Simulation summary

Compound; Space group; Method; Remark; Result; experimental value
Bi2O5Se; Cmc2_1; hybrid DFT (HSE06); -; calculated E_g 3.3 eV; -
PdMn3; Pm-3m; DFT (PBE); -; "highest magnetic moment on any atom 3.32 μB; magnetic polarization J 0.61 T; abs(P(E_F)) 80 %; FM stabilisation energy against the most favourable competing order -301 meV per magnetic atom"; -
PtCo2Nb; I4/mmm; DFT (r2SCAN); -; "crystal density 12.14 g cm⁻³; ΔE vs. competing phases 119 meV per atom; E_coh 5.63 eV per atom; N(E_F) 0.53 per eV per atom"; -
Mn2NaAsSe; I4mm; PBE, unrelaxed; -; "average altermagnetic spin splitting (PBE) 0.244 eV; maximum altermagnetic spin splitting (PBE) 0.62 eV; max. site magmom (PBE) 3.59 μB"; -
InPb2CsO6; Cmcm; r2SCAN+rVV10; -; "crystal density 6.20 g cm⁻³; ΔE vs. competing phases 28 meV per atom; E_coh 4.03 eV per atom"; -
HB3O5; Pca2_1; G₀W₀@r2SCAN; -; "calculated minimum direct band gap (G0W0+SOC) 11.51 eV; calculated offset of the smallest direct gap above the band gap in G0W0 with SOC 0.00 eV"; -
Ni4Co9La2Ca4Sb; I4/mcm; DFT (r2SCAN); -; net magnetization 0.8 μB per atom; -
NbB2; R-3m; DFT (r2SCAN); -; E_f -0.7 eV per atom; NbB2 (P6/mmm): formation enthalpy = -59 kcal/mol (298 K)
ReVCl6; R-3; r2SCAN+U; -; "crystal density 4.23 g cm⁻³; ΔE vs. competing phases 95 meV per atom"; -
La2SiB7; Pmc2_1; DFT (r2SCAN); -; net magnetization 0.0 μB per atom; -
BaMgF4; Cmc21; DFT (r2SCAN); without LO-TO splitting; highest-frequency Γ mode without LO–TO splitting 515 cm^-1; -
Li2MnGe; P4/nmm; DFT (PBE); -; E_f -0.2 eV per atom; -
RhSbO4; I41md; hybrid DFT (HSE06); -; calculated minimum direct band gap 2.15 eV; -
Yb2LuO2(BO3); P2/m; DFT (r2SCAN); -; calculated E_g 0.0 eV; -
FeKBr3; Pnma; r2SCAN+U; -; net magnetization 0.0 μB per atom; -
Sc3Au2F15; P-1; r2SCAN+rVV10; -; E_f -3.0 eV per atom; -